First-principles data

formula, system, theory, remark, result
α-cristobalite SiO₂(101) with 4.9 NH₂ per 100 Å², "etch step (*O)3SiF + HF(g) + H2O(g) → (*O)2SiF2 + *OH + H2O(g) (HF breaking the Si-O back bond, with H2O as the proton's relay), 1.63 nm² cell", r2SCAN+rVV10, "not checked against measurements; the surface is metastable, as it has a lower form", energy of the separated products relative to the separated reactants 0.00 eV; reaction energy from separated reactants to separated products at the most favorable site found -0.51 eV; E(adsorbed products) − E(separated reactants) -0.49 eV
"SiOₓ (amorphous, x = 1.5, cell formula Si₄₄O₆₆)", "reaction Si-Si + H2 → Si-H + H-Si of one molecule with one Si-Si bond, at one 2.34 Å bond picked as typical, with the attacked Si bonded to 2 O and 2 Si, and the leaving Si to 4 Si at angles of 96°, 97° and 104° to the bond", r2SCAN+rVV10, this method missed its lab check on reaction energies; the glass is a bond-switching model, "net reaction energy E_rxn (reference: molecule in vacuum and empty glass matrix, negative values favorable) 0.51 eV"
Ru(10-10) whose terrace holds 4.4 F atoms per nm², "etch step *RuO3 + *F → RuO3F(g) (the Ru is an adatom, and takes F from the terrace), 0.92 nm² cell", RPBE//r2SCAN+rVV10, not checked against measurements; its electronic state is in doubt; r2SCAN+rVV10's magnetism here may be an artefact; the open-shell product is less sure, overall reaction energy to the desorbed products 4.09 eV; energy of the desorbed gaseous product relative to its adsorbed state 4.34 eV
Al(CH₃CH(CH₂)CH₃)3Cl* → Al(CH₃CH(CH₂)CH₃)3* + Cl* on the Al-terminated Ni₂Al₃(10-11) surface, -, optB88-vdW//rev-vdW-DF2, this method puts whole depositions too far uphill, energy of reaction with all species adsorbed separately -0.10 eV
reaction SiI* + H* → HI* + Si* on Si-terminated TaSi2(10-12) precovered with 7.9 Si per nm², 1.53 nm² cell, r2SCAN+rVV10//rev-vdW-DF2, not checked against measurements; the surface itself rearranges, energy of reaction with all species adsorbed separately 1.27 eV
scission of surface-bound CHOH into surface-bound CH and OH on the Hf/N termination of HfN(100), -, rev-vdW-DF2, not checked against measurements, energy of reaction with all species adsorbed separately -1.52 eV
surface reaction Ni(CH₃N(CH₂)CH₂CH₂N(CH₃)CH₃)Cl₂(ads) → NiCl₂(ads) + CH₃N(CH₂)CH₂CH₂N(CH₃)CH₃(ads) on NiAl(110) with mixed Al/Ni termination, -, optB88-vdW//rev-vdW-DF2, this method puts whole depositions too far uphill, energy of reaction with all species adsorbed separately 0.00 eV
elementary step MoO₂Br₂* + * → MoOBr₂* + O* on Mo₅Si₃(110) with Si termination, -, r2SCAN+rVV10//rev-vdW-DF2, this method puts whole depositions too far uphill, energy of reaction with all species adsorbed separately -1.10 eV
vitreous HfSiO₄, "reaction Si-O + CH3OH → Si-OCH3 + H-O of one molecule with one Si-O bond, mean over 3 typical bonds", r2SCAN+rVV10, this method missed its lab check on reaction energies; a learned potential made the glass; the search is unsure in glasses with a metal; at some sites the attacked bond doesn't fully break, "net reaction energy E_rxn (reference: molecule in vacuum and empty glass matrix, negative values favorable) 0.73 eV"
otherwise clean GaAs(111)B-2×2, "reaction C2H5* → H* + C2H4(g) (β-hydride elimination; the group's β H atom goes to a surface As atom that is bonded to its site) at two atoms of one trimer (As-C2H5 and bare As), 1.66 nm² cell", rev-vdW-DF2//r2SCAN+rVV10, not checked against measurements; other bonds change too; the surface rearranged as it relaxed, reaction energy ΔEr to the isolated products 1.02 eV; pre-desorption reaction energy (to adsorbed products) 0.81 eV; energy needed to release the adsorbed product into the gas phase 0.22 eV
reaction TaH(NH3)Cp2* → TaHCp2* + NH3* on N-terminated ε-TaN(10-11), -, optB88-vdW//rev-vdW-DF2, "this method puts whole depositions too far uphill; an adsorbate's ring lies on the surface, and has nearly left its metal", energy of reaction with all species adsorbed separately -1.53 eV
the reaction CH3C(O)CHC(CH2)O* → CH2C(O)CHC(CH2)O* + H* on Sc/Si-terminated ScSi(010) (axes c < a < b), -, r2SCAN+rVV10//rev-vdW-DF2, not checked against measurements, energy of reaction with all species adsorbed separately -0.08 eV